Task: estimate the PBEsol result for neutral V_O in PbNiK2N6O12 (Fm-3) (44-atom host supercell, chemical potentials taken from the elemental phases).
Answer: formation energy 2.35 eV

Task: estimate the PBEsol result for Ti8PbSi3N4 (R-3m).
Answer: elastic constant C33 312.2 GPa, elastic constant C44 25.83 GPa, highest zone-centre vibration of the computed cell 654.1 cm⁻¹, Poisson's ratio (Hill average) 0.381, longitudinal speed of sound in a polycrystal 6.271 km/s and transverse speed of sound in a polycrystal 2.746 km/s

Q: What does HSE06+D3(BJ) give for a sheet of TaVCSe2 (P3m1) (1L) (remark: doubtful)?
A: The work function is 4.88 eV.

Task: estimate the SevenNet-0 (machine-learned potential) result for Sc2NbB6 (P6/mmm).
Answer: formation energy -0.91 eV per atom

Task: estimate the SevenNet-l3i5 (machine-learned potential) result for SrIrNiSb2 (strontium iridium nickel antimonide) (P4/nmm) (remark: without LO-TO splitting).
Answer: highest zone-center phonon frequency 169 cm⁻¹

Q: What does PBEsol give for Nb3HfC2N2 (Cm)?
A: The lowest optical phonon at the zone centre (negative if imaginary) is 153.8 cm⁻¹.

Q: What does LDA give for the (1 0 0) facet of Pd2Ni intermetallic (I4/mmm) (6.8 Å thick film)?
A: The net magnetic moment is 0.52 μB per atom.

Q: What does LDA give for FeRhCoGa (F-43m) (remark: doubtful: it includes the strain energy of another functional's geometry)?
A: The formation energy is -0.23 eV per atom.

Task: estimate the BEEF-vdW result for D019 Co3Ti(10-10) (P6_3/mmc) (8.7 Å thick film) (remark: doubtful).
Answer: calculated band gap 0.00 eV

Task: estimate the DD-RSH-CAM result for neutral V_Rb in CsRbK2Cl4 (cesium rubidium potassium chloride) (P2/m) (calculated in a cell of 32 atoms) (remark: doubtful: the run may have ended in a false, metastable or unconverged electronic or spin state).
Answer: calculated widest gap near the Fermi level 7.165 eV and calculated gap between filled and empty levels 0.000 eV

Q: What does PBEsol give for a sheet of ZrTeS4?
A: The electron affinity is 4.80 eV.

Task: estimate the r2SCAN result for the (11-20) facet of CsYMnBr6 (cesium yttrium manganese bromide) (P312) (10.5 Å thick film).
Answer: ionization potential 6.28 eV

Q: What does r2SCAN give for neutral O_i in Ti6VMoC4 (titanium vanadium molybdenum carbide) (R3m) (calculated in a cell of 24 atoms)?
A: The largest shift of a host atom is 0.045 Å.

Task: estimate the r2SCAN result for the (0 0 1) facet of AgSn2Bi intermetallic (Cmcm) (8.5 Å thick film).
Answer: density of states within about 0.2 eV of the Fermi level 0.470 states/eV per atom

Q: What does PBEsol give for the (1 0 1) facet of Sr3Al2O6 (strontium aluminum oxide) (I4/mmm) (7.4 Å thick film)?
A: The ionization potential is 4.65 eV.

Q: What does HSE06 give for the (11-20) facet of ZnWN2 (zinc tungsten nitride) (P6_3/mmc) (7.2 Å thick film)?
A: The mean distance to the nearest neighbour is 1.914 Å, the distance between the film's outermost nuclei is 6.410 Å and the shortest distance between two atoms is 1.867 Å.